First-principles data

CdZn4Se4Te [I-4m2], (100) face, 4.1 Å film | HSE06 | theoretical smallest direct gap 2.848 eV